Calculated properties

At the B2GP-PLYP-D3(BJ)//ωB97X-D3(BJ) level, the gas-phase dissociative electron attachment e⁻ + tBuI → CH3CICH3⁻ + CH3 (parent molecule: tert-butyl iodide) (remark: not checked against measurements) shows a thermochemical threshold energy at 0 K of 2.82 eV.

According to r2SCAN meta-GGA, polar orthorhombic HfO2 (Pca21) with clustered Ce dopants on 12.5% of the cation sites (σ = 0, Hf28Ce4O64 simulation cell, monodomain, direction 1 = longest axis, direction 3 = +P defined from the fluorite structure) (remark: not checked against measurements) has a piezoelectric constant d33 of -2.0 pm/V, a piezoelectric constant d31 of -3.9 pm/V, a piezoelectric constant d32 of -1.6 pm/V, a piezoelectric constant d15 of -2.9 pm/V, a piezoelectric constant d24 of 6.7 pm/V and a piezoelectric constant d33,f of a clamped film (along c) of -3.62 pm/V.

At the PBE0-D3(BJ)/SMD//B3LYP-D4 level, the aqueous cleavage of the Si-Si bond of SiH3-SiH3 (a cluster model of silicon) by F⁻ with NH4⁺ (extra explicit H2O: 3, etchant: 1 mol/L, preassociated, mechanism: associative, path: alternative to lowest found) (remark: this method missed its lab check; rough, as a constrained structure stands in for a saddle) shows a Gibbs energy barrier at 25 °C (largest rise from the reactants or any minimum reached first) of 105.2 kJ/mol.

At the RPBE on r²SCAN geometries level, arsenic replacing platinum at the intrinsic stacking fault on the (111) plane in Pt in Fm-3m, #225 (remark: not checked against measurements; a lower structure may be missing; may be too low, as whole planes slid) shows a segregation energy (on the site nearest the fault plane, negative if bound) of -0.585 eV.

According to r²SCAN+rVV10, C2H4 on unpassivated, bare Co(0001) (intact molecule, surface coverage 1.19 nm^-2) has a shortest bond from adsorbate C to surface Co of 2.06 Å, a largest change in C-C bond length on adsorption of 0.135 Å and a largest change in C-H bond length on adsorption of 0.033 Å.

According to r²SCAN+rVV10, CO adsorbed on hydroxylated monoclinic ZrO2(-111), with 4.5 bridging OH per nm² (coverage 0.75 per nm², intact) has a deformation energy of the surface of 0.03 eV, a deformation energy of the adsorbate of 0.00 eV, an interaction energy of the deformed adsorbate and surface of -0.54 eV, a nonlocal dispersion term of the adsorption energy of -0.14 eV, a zero-point energy change on adsorption of 0.05 eV and a highest harmonic wavenumber of the adsorbate of 2213 cm-1.

At the rev-vdW-DF2 level, the band of the rock of CH3 bonded to C (mixed with the rock of CH3 bonded to N; the highest in wavenumber of 3 such; 5 modes per cell) at the reacting site after the step O-H* + Hf(NEtMe)4 → O-Hf(NEtMe)3* + HNEtMe on OH-terminated α-cristobalite SiO2(101) with 4.9 single Si-OH groups per nm² (simulation cell of 1.6 nm²) (remark: such values missed their lab check in r2SCAN+rVV10; the product may have lower forms) shows a harmonic wavenumber (intensity-weighted mean) of 1043 cm-1.

According to DFT-LDA, BeO in the B4 (wurtzite) structure (stress-free, single domain) (remark: not checked against measurements) has an elastic constant C11 of 463 GPa, an elastic constant C12 of 135 GPa, an elastic constant C13 of 96 GPa, an elastic constant C33 of 506 GPa and an elastic constant C44 of 145 GPa.

According to HSE06 ΔSCF on r²SCAN+rVV10 geometries, a Si atom (in H8NSi3; bonded to 3 H and N; Si-N 1.77 Å) of reacted trisilylamine (split into H8NSi3 (on O and Zn) and H (on Ga)) on clean surface of InGaZnO4 in the amorphous phase (adsorption density 0.86 nm⁻²) (remark: not checked against measurements; one small patch, and a learned potential made the glass; other products may be lower) has a core-level Si 2p3/2 binding-energy shift (relative to Si bonded to 3 H and N in gaseous SiH3(NSi2H6)) of 0.60 eV.

According to r²SCAN+rVV10, W grown pseudomorphically on the clean ZrN(100) surface (2 ML) has a work function of 4.24 eV, a shortest distance from the first layer to substrate N of 2.15 Å, a Bader charge per atom of the first layer of 0.05 e, a magnitude of the top layer's Hirshfeld spin moment per atom of 0.09 μB and a top layer's d-band centre relative to the Fermi level of 0.16 eV.

According to HISS, one added water molecule (whole or as two hydroxyls) in amorphous In-Ga-Zn oxide (In:Ga:Zn = 3:2:1) (at a site beside a void where it rests at charge 0 as two hydroxyls, with O bonded to In at 2.11 Å, In at 2.14 Å, and O bonded to Zn at 1.99 Å, In at 2.06 Å, Fermi level at the conduction band minimum, against water vapour) (remark: a learned potential made the glass; not checked against measurements, and a related check on crystals missed; without dispersion; one site in one model) has a formation energy (charge 0) of -1.01 eV.

According to HSE06 ΔSCF on r²SCAN geometries, substitutional selenium (SeC) in cubic diamond (C) (charge 0, atom: C with 3 C at 1.47 to 1.55 Å and 1 Se at 1.83 Å, 1.8 Å from the defect) (remark: such values missed their lab check) has a core-level C 1s binding-energy shift (relative to the perfect crystal) of -1.83 eV.

At the r²SCAN+rVV10//rev-vdW-DF2 level, the reaction Rh(cyclo[CH2CHCHCHCHCH])(EtCp)* → Rh(EtCp)* + cyclo[CH2CHCHCHCHCH]* on Rh(111) (remark: this method puts whole depositions too far uphill; the slab's lower magnetic state isn't used) shows a reaction energy (each species adsorbed separately) of -0.43 eV.

According to HSE06 hybrid DFT, a Ge dangling bond with two Ge and one Si back-bond near the SiO2/Si0.25Ge0.75(001) interface, the Si0.25Ge0.75 relaxed (0.5 Å into the Si0.25Ge0.75 from interface 2, total charge +1, reaction: Ge-H + H in a bond of the channel → bare Ge + H2) (remark: one path at one site in one model; this method missed its lab check) has a reverse barrier of 0.77 eV.

At the r2SCAN meta-GGA level, a copper atom occupying a silicon lattice site (CuSi) in zinc blende Si0.5Ge0.5 (ordered alloy, ground-state structure in each charge state) (remark: not checked against measurements) shows a relaxation volume (charge -2, Fermi level at the valence band top) of -1.1 Å³, a relaxation volume (charge -2, Fermi level at the conduction band bottom) of 4.5 Å³, a slope of the formation energy with tensile biaxial strain in the (001) plane (charge -2, Fermi level at the valence band top, minimum over orientations) of -61 meV/%, a slope of the formation energy with tensile biaxial strain in the (001) plane (charge -2, Fermi level at the valence band top, maximum over orientations) of 42 meV/%, a slope of the formation energy with tensile strain under uniaxial stress along [110] (charge -2, Fermi level at the valence band top, minimum over orientations) of -30 meV/% and a slope of the formation energy with tensile strain under uniaxial stress along [110] (charge -2, Fermi level at the valence band top, maximum over orientations) of 20 meV/%.

According to DD-PBE0 on HSE06 geometries, an arsenic atom occupying an aluminum lattice site (AsAl) in α-Al2O3 (charge +1, spin 1/2, about C3 symmetry, nucleus: Al with 6 O at 1.83 to 1.98 Å, 3.53 Å from the atom with the most spin, mean of 3 alike) (remark: this charge is never the stable one; the isotropic part lacks core polarization) has an isotropic ²⁷Al hyperfine coupling a of 0.98 MHz and an axial ²⁷Al hyperfine coupling b (A∥ = a + 2b) of 0.77 MHz.

At the B2GP-PLYP-D3(BJ)//ωB97X-D3(BJ) level, the CHF2CF2CHF⁺ + H + 2e⁻ channel in electron ionization of gaseous CHF2CF2CH2F (parent molecule: 1,1,2,2,3-pentafluoropropane) (remark: this method's mean absolute error is over its lab check's limit) shows a thermochemical threshold energy at 0 K of 13.47 eV.

According to DLPNO-CCSD(T)/CBS//B3LYP-D4 plus ωB97M-V/SMD solvation, the aqueous-phase hydrolysis of the Si-O linkage by water in the SiF3-OSi(OH)3 cluster representing SiO2 (3 additional explicit water molecules, pure water, associative mechanism) (remark: this method missed its lab check) has a Gibbs energy of the reactant complex relative to the separated reactants (25 °C) of 12.5 kJ/mol, a Gibbs energy of the first transition state relative to the separated reactants (Si-O forms, 25 °C) of 27.6 kJ/mol, a Gibbs energy of the first intermediate relative to the separated reactants (adduct, 25 °C) of 16.1 kJ/mol, a Gibbs energy of the second intermediate relative to the separated reactants (adduct, 25 °C) of 21.6 kJ/mol, a Gibbs energy of the third transition state relative to the separated reactants (H transfer, 25 °C) of 42.0 kJ/mol and a Gibbs energy of the third intermediate relative to the separated reactants (adduct, 25 °C) of 36.5 kJ/mol.

According to ωB97X-D3(BJ), gaseous HfCl2(NMe2) (name: dichloro(dimethylamido)hafnium) has a Hirshfeld charge on the Hf atom of 0.56 e, a Hirshfeld charge on each Cl atom of -0.23 e, a Hirshfeld charge on the dimethylamido ligand of -0.11 e, a Hirshfeld spin population on the Hf atom of 0.94, a Hirshfeld spin population on each Cl atom of 0.02 and a Hirshfeld spin population on the dimethylamido ligand of 0.02.

At the r2SCAN meta-GGA level, an O atom (bonded to 3 In and 1 Zn; 3.95 Å from the defect) at an O vacancy holding one H (charge +1; as H on metal; the missing O was bonded to 2 In and 1 Ga; nearest metals In at 2.1 Å, In at 2.4 Å, Zn at 2.6 Å, Ga at 2.7 Å and Zn at 3.1 Å) in amorphous oxide with a metal composition of In:Ga:Zn = 2:1:1 (remark: such values missed their lab check; a learned potential made the glass) shows a quadrupole coupling C_Q of ¹⁷O of -2.50 MHz and a field-gradient asymmetry η of 0.52.

At the r²SCAN+rVV10 level, the reaction Ru(tmm)(CO)3 → RuC7H6O3(NH2)* (in which the surface's Si-N bond parts, with what it took from the surface in brackets; Ru(tmm)(CO)3 = tricarbonyl(trimethylenemethane)ruthenium) on amorphous Si3N4 with 4.3 NH2 and 4.3 NH per nm² (1.16 nm² cell) (remark: its edge-sharing tetrahedra may be unusually reactive; one patch of a glass that a learned potential made; the slab has a lower form) shows a length of the new O-Si bond in the product of 1.68 Å and a length of the new C-N bond in the product of 1.32 Å.

According to r2SCAN meta-GGA, an ordered alloy with Sc substituting for 1 of 8 In atoms in InP in F-43m, #216 (In7ScP8 (F-43m), uncharged cell) has a mean lattice constant a (of the host's cell) of 5.912 Å and a volume change per Sc atom (from the pure host) of 1.1 Å³.

According to scalar-relativistic r²SCAN, a two-atom system of uncharged K and Hg in free space (lowest state found, φ defined by V(r) = (Z_1Z_2e²/4πε_0r)φ(r)) (remark: not checked against measurements) has a screening function (0.3 Å apart) of 0.120, a screening function (0.35 Å apart) of 0.0941, a screening function (0.4 Å apart) of 0.0744, a screening function (0.45 Å apart) of 0.0594, a screening function (0.5 Å apart) of 0.0480 and a screening function (0.6 Å apart) of 0.0326.

At the transition-state theory on rev-vdW-DF2//r²SCAN+rVV10 (no better than guessing on published processes) level, the initial uptake of tetrakis(tert-butoxo)hafnium after the inhibitor (dimethylamino)trimethylsilane (100 Pa; a full layer wherever it stays) on clean W(110) vs. a-Si3N4 bearing 4.3 NH2/nm² and 4.3 NH/nm² (precursor partial pressure 10 Pa) (remark: this method missed its lab check on sticking probabilities; first steps on ideal surfaces, not a film's selectivity; one patch of a glass that a learned potential made; the slab has a lower form; this approach missed its lab check on selectivity; uptake on W(110) may be too high) shows a log10 of the uptake rate on W(110) over that on Si3N4 (150 °C) of -20.9, a log10 of the uptake rate on W(110) over that on Si3N4 (250 °C) of -16.9 and a log10 of the uptake rate on W(110) over that on Si3N4 (350 °C) of -14.3.

According to PBE0-D3(BJ)//ωB97X-D3(BJ), gaseous SiCl2(py) (name: dichloro(pyridine)silicon) (remark: not checked against measurements) has a vertical ionization energy of 7.89 eV, an adiabatic ionization energy of 7.01 eV, a vertical electron affinity of 0.82 eV, an adiabatic electron affinity of 1.31 eV and an anion vertical detachment energy of 1.65 eV.

According to optB88-vdW//rev-vdW-DF2, the reaction AlCl2* → AlCl* + Cl* on Al/Co-terminated CoAl(110) (remark: the same calculation in rev-vdW-DF2 missed its lab check) has an activation barrier from the adsorbed reactant of 0.21 eV.

According to rev-vdW-DF2, SiF2I adspecies on the Si termination of NiSi2(111) has a shortest bond from adsorbate Si to surface Si of 2.34 Å, a F-Si bond length within the adsorbate of 1.60 Å and a Si-I bond length within the adsorbate of 2.47 Å.

According to r²SCAN+rVV10, the reaction Si-H + NH3 → Si-NH2 + H2 of one molecule with one Si-H bond in a-SiCN:H with 39 at.% H (modeled as Si36N22C28H54) (at one 1.49 Å bond picked for a low product, with the attacked Si bonded to 1 H, 2 N and 1 C, and the leaving H to 1 Si, in the product) (remark: the glass is a bond-switching model) has a distance from the attacked Si to the molecule's N of 1.72 Å.

According to r²SCAN+rVV10 on rescaled rev-vdW-DF2 geometries, carbon interstitial in the subsurface region of Ru(10-10) (most stable subsurface site at depths of 2.15 to 4.3 Å, 1.4 C per nm²) (remark: the same calculation in rev-vdW-DF2 missed its lab check on pure metals) has an absorption energy (C taken from gaseous CH4 minus 2 H2, negative if exothermic) of 2.98 eV and an energy relative to C on the surface of 1.39 eV.

According to PBE0-D3(BJ)//ωB97X-D3(BJ), the gas-phase ion-pair formation e⁻ + Cu(nacnac)(NH3) → Cu(NH3)⁺ + nacnac⁻ + e⁻ (nacnac: N,N'-dimethyl-2,4-pentanediiminato) (remark: not checked against measurements) has a thermochemical threshold energy at 0 K of 7.83 eV.

According to r²SCAN+rVV10, the reaction Si-O + HF → Si-F + H-O of one molecule with one Si-O bond in porous OSG (SiCOH) network of composition Si27C18O45H54 with three Si atoms for every two methyl groups (a single 1.64 Å bond, picked for its low TS energy, between the attacked Si (bound to 3 O, 1 C) and the leaving O (bound to 2 Si, bond angle 128°)) (remark: this method missed its lab check on reaction energies; the glass is a bond-switching model) has a reaction energy (from the free gas and the empty glass, negative if favourable) of -0.67 eV.

According to r²SCAN with HSE06 band edges, a hafnium atom occupying a bismuth lattice site (HfBi) in Aurivillius-phase Bi2O9SrTa2 in Cmc21, #36 (remark: a further charge may be stable; this method missed its lab check) has a highest stable charge of 1 e and a lowest stable charge of 0.00 e.